Simulation summary

a 2-atom Re cluster on monolayer MoTe2, lowest form found, unreacted with the surface; HSE06+D3(BJ)//r²SCAN+rVV10 (remark: the same calculation in r2SCAN+rVV10 missed its lab check; rests on an intact structure that is metastable against reacting with the surface); binding energy per atom relative to free atoms (positive = bound) 2.68 eV
Mg_4 on clean Si(100)-p(2×2) with buckled dimers, lowest-energy structure found, unreacted with the surface; HSE06+D3(BJ)//r²SCAN+rVV10 (remark: the same calculation in r2SCAN+rVV10 missed its lab check); binding energy per atom relative to free atoms (positive = bound) 2.05 eV; ΔE of fission into supported clusters of size 2 and 2 0.37 eV